1. vapor-phase conversion of TaI5 to Ta(CH3CH(CH3)O)I4 by protonolysis with CH3CH(CH3)OH (byproduct HI): ωB97X-D3(BJ) reaction entropy at 298 K and 1 bar -21.5 J/(mol K), zero-point contribution to the reaction enthalpy -11.9 kJ/mol
2. gas-phase formation of Ta(CH3)Cl2F2 and CH4 from Ta(CH3)2Cl2F and HF by protonolysis: PBE0-D3(BJ)//ωB97X-D3(BJ) (remark: the same calculation in ωB97M-V missed its lab check on transition metals' reaction enthalpies) reaction enthalpy at 298 K -170.9 kJ/mol
3. MgO, O-vacancy-assisted migration of O-site S, path: the lowest for long-range travel, charge 0: HSE (remark: a rival form or path lies close; not checked against measurements) lowest principal value of the saddle's elastic dipole less the ground state's orientation average (positive if it expands the crystal) 0.1 eV, middle principal value of the saddle's elastic dipole less the ground state's orientation average (positive if it expands the crystal) 4.2 eV, highest principal value of the saddle's elastic dipole less the ground state's orientation average (positive if it expands the crystal) 21.9 eV
4. MoO2F2(ads) on Si-precovered Mo(110) with an Si areal density of 10.7 × 10^14 cm⁻², A = 1.12 nm²: optB88-vdW//rev-vdW-DF2 (remark: the same calculation in rev-vdW-DF2 missed its lab check on clean surfaces; the surface itself rearranges; an adsorbed state may be short-lived) adsorption energy (negative if bound) -2.27 eV
5. amorphous oxide with a metal composition of In:Ga:Zn = 5:1:3, O atom (bonded to 2 In and 2 Zn; to 2 In and 1 Zn without the defect; 2.61 Å from the defect) at interstitial H (charge -1; as H on metal; nearest metals Zn at 1.7 Å, Zn at 1.9 Å, In at 2.3 Å, Ga at 2.4 Å and Zn at 3.1 Å): r²SCAN (remark: not checked against measurements; a learned potential made the glass; usually not the lowest form at this charge; without the cell's charged background, about 0.2 eV higher per unit of positive charge; with the core hole its sign may differ) initial-state O 1s binding-energy shift (relative to its element's mean in the defect-free film) -0.23 eV, initial-state O 1s binding-energy shift (relative to the same atom without the defect) 0.06 eV
6. amorphous Ga-Zn oxide (Ga:Zn = 1:1), O atom (bonded to 3 Ga; 3.54 Å from the defect) at an O vacancy (charge +2; the missing O was bonded to 2 Ga and 1 Zn; nearest metals Ga at 1.8 Å, Zn at 2.5 Å, Ga at 2.6 Å, Ga at 2.7 Å and Ga at 3.4 Å): r²SCAN (remark: such values missed their lab check; a learned potential made the glass; includes a lasting rearrangement of the glass) quadrupole coupling C_Q of ¹⁷O 5.15 MHz, field-gradient asymmetry η 0.43
7. a-In-Zn-O (cation ratio In:Zn = 1:1), O atom (bonded to 2 In and 2 Zn; 3.97 Å from the defect) at an O vacancy holding one H (charge +1; as H on metal; the missing O was bonded to 3 In and 1 Zn; nearest metals Zn at 1.8 Å, In at 2.2 Å, In at 2.3 Å, In at 2.8 Å and In at 2.9 Å): r²SCAN (remark: not checked against measurements; a learned potential made the glass; without the cell's charged background, about 0.2 eV higher per unit of positive charge; with the core hole its sign may differ) initial-state O 1s binding-energy shift (relative to its element's mean in the defect-free film) -0.17 eV, initial-state O 1s binding-energy shift (relative to the same atom without the defect) 0.11 eV
8. amorphous Ga-Zn oxide (Ga:Zn = 2:1), O atom (bonded to 1 Ga and 2 Zn at 1.84 to 1.97 Å), defect-free, quenched sample 8: r²SCAN with semicore states (remark: such values missed their lab check; a learned potential made the glass) quadrupole coupling C_Q of ¹⁷O 3.58 MHz
9. [Cd(CH2N5)2(H2O)4](aq), octahedral, singlet, ligand bound by 2 ring N; ligand, in any protonation state: 5-aminotetrazolate: B3LYP-D4/C-PCM with 12 explicit outer waters mean bond length from Cd to the ligand's ring N 2.296 Å, mean bond length from Cd to water 2.398 Å, number of hydrogen bonds donated to the outer waters 6, number of hydrogen bonds accepted from the outer waters 7
10. Hf(NMe2)4 adsorbed on bare ZrN(100), coverage 0.73 per nm², intact: rev-vdW-DF2 shortest bond from adsorbate Hf to surface N 2.35 Å
11. GaAs(100)-(2×2), ending in As-S pairs, recoil ejection of AsS from the surface, kick along the outward normal to the group AsS as a whole with ligands that it shared with its neighbours, which has 2 As-Ga and 2 S-Ga bonds to the surface and whose As is outermost, 1.28 nm² cell at 0 K, one trajectory after a recoil of 7.787 eV: r²SCAN molecular dynamics largest displacement in the slab (as the AsS comes clear) 0.78 Å
12. cluster of 4 palladium atoms on a bare (10-10)-oriented wurtzite ZnO substrate, no reaction with the surface: HSE06+D3(BJ)//r²SCAN+rVV10 (remark: the same calculation in r2SCAN+rVV10 missed its lab check; the flat form isn't level) energy of the heaped or upright form less the flat-lying form -0.21 eV